Computed values

LuPO4 (space group I41/a), (001) surface, 13.7 Å film
functional: HLE16
E_vac − E_CBM: 2.79 eV

Cd2ZnWO6 (space group P21/c), (010) surface, 5.5 Å film
functional: r2SCAN
E_vac − E_CBM: 3.99 eV

monoclinic TiZr2S6 (space group No. 12), isolated sheet, 2 layers
functional: r2SCAN-L
E_vac − E_CBM: 5.55 eV

monoclinic Sn4TiS9Se (space group No. 8), isolated sheet, 2 layers
functional: rVV10
E_vac − E_CBM: 6.01 eV

monoclinic SnY2Te4 (space group No. 12), (001) surface plane, 13.5 Å film
functional: HSE12s+SOC
E_vac − E_CBM: 4.35 eV

trigonal Al4N3P (space group No. 156), (11-20) surface plane, 4.9 Å film
functional: optB88-vdW
E_vac − E_CBM: 3.82 eV

orthorhombic SnPb2S3 (space group No. 71), (100) surface plane, 8.3 Å film
functional: TPSS
E_vac − E_CBM: 3.20 eV

orthorhombic BaBF5 (space group No. 31), (100) surface plane, 12.4 Å film
functional: sX-LDA
remark: doubtful: the run may have ended in a false, metastable or unconverged electronic or spin state
E_vac − E_CBM: 1.64 eV

triclinic NbSe2Cl2 (space group No. 2), isolated sheet, 1 layer
functional: r2SCAN+D3(BJ)-ATM
E_vac − E_CBM: 4.13 eV

tetragonal MoAl2O6 (space group No. 136), (100) surface plane, 9.0 Å film
functional: optB86b-vdW
E_vac − E_CBM: 6.72 eV

KBr3 (space group R-3m), (11-20) surface, 10.6 Å film
functional: TASK
E_vac − E_CBM: 3.86 eV

α-Rb2Te (space group No. 62), (010) surface plane, 8.2 Å film
functional: HSE06
E_vac − E_CBM: 1.68 eV
expt.: Rb2Te (phase not stated): electron affinity 0.5 eV

monoclinic In2Rb2As2O (space group No. 12), (010) surface plane, 6.4 Å film
functional: PBEsol
E_vac − E_CBM: 3.34 eV

K2NiO2, (110) film, about 11 Å thick, with Mn for the outermost Ni
functional: HSE06
E_vac − E_CBM: 1.97 eV

RbHgBr3 (space group C2/m), (001) surface, 20.4 Å film
functional: r2SCAN
E_vac − E_CBM: 3.89 eV

orthorhombic EuI2 (space group No. 62), (100) surface plane, 12.1 Å film
functional: r2SCAN
E_vac − E_CBM: 2.70 eV

rhombohedral Mg3N2 (space group No. 167), (11-20) surface plane, 10.8 Å film
functional: LDA
E_vac − E_CBM: 2.09 eV

orthorhombic Na2K3I5 (space group No. 71), (010) surface plane, 13.7 Å film
functional: PBEsol
E_vac − E_CBM: 1.90 eV

monoclinic Ga2Te5 (space group No. 12), isolated sheet, 2 layers
functional: r2SCAN+D3(BJ)
E_vac − E_CBM: 4.15 eV

In2Ga4Te3Se3 (space group Cm), sheet, 1 layer
functional: rev-vdW-DF2
remark: doubtful
E_vac − E_CBM: 4.27 eV

Sr3Ga2O6 (space group I4/mmm), (101) surface, 11.3 Å film
functional: HSE06
E_vac − E_CBM: 2.75 eV

monoclinic CuB2C8N8 (space group No. 12), isolated sheet, 1 layer
functional: rVV10
E_vac − E_CBM: 7.96 eV

trigonal InMnCsCl6 (space group No. 149), (11-20) surface plane, 9.8 Å film
functional: optB88-vdW
E_vac − E_CBM: 4.09 eV

rhombohedral MgCN2 (space group No. 166), (10-10) surface plane, 5.6 Å film
functional: r2SCAN
remark: doubtful: the cells may differ in a second way, such as a distortion that only some of them made, so their differences needn't come from the stated change
E_vac − E_CBM: 3.72 eV

tetragonal ZnHgTe2 (space group No. 122), (110) surface plane, 11.1 Å film
functional: HSE06
E_vac − E_CBM: 3.81 eV

In5Ga3Te4Se4 (space group Cm), sheet, 1 layer
functional: r2SCAN+D3(BJ)-ATM
remark: doubtful
E_vac − E_CBM: 4.17 eV

monoclinic AlIn2As2Sb (space group No. 8), (010) surface plane, 6.5 Å film
functional: HSE12
E_vac − E_CBM: 4.35 eV

tetragonal NbK2FrO4 (space group No. 121), (100) surface plane, 13.0 Å film
functional: r2SCAN
E_vac − E_CBM: 1.98 eV

monoclinic Ga2In3P4Sb (space group No. 8), (010) surface plane, 4.1 Å film
functional: r2SCAN+D3(BJ)-ATM
E_vac − E_CBM: 3.53 eV

Lu2TiO5 (space group Cmcm), (001) surface, 5.1 Å film
functional: r2SCAN+D3(BJ)-ATM
E_vac − E_CBM: 1.42 eV

NiMn2O8, substitutional technetium on the manganese site (TcMn) in a sheet, 1 in 6
functional: PBEsol
remark: doubtful
E_vac − E_CBM: 7.20 eV

tetragonal SnGeSi4 (space group No. 119), (100) surface plane, 6.0 Å film, hydrogen-capped
functional: optPBE-vdW
E_vac − E_CBM: 3.56 eV